Compound; System; Functional; Remark; Segregation energy from its most stable form, off the lattice sites beside an empty Si site, in bulk TiSi2 (negative if bound) (most stable site) [eV]
C54 TiSi₂(001)/bilayer-graphene coincidence interface with C at a substitutional Si site; one solute atom per 0.59 nm², matched at 1:4 surface cells, rotated by 0.1°, graphene strained by -2.8% and -3.4%, with a the shortest axis and c the longest; rev-vdW-DF2; "not checked against measurements; an idealized interface, with no sites tried inside the graphene"; -2.04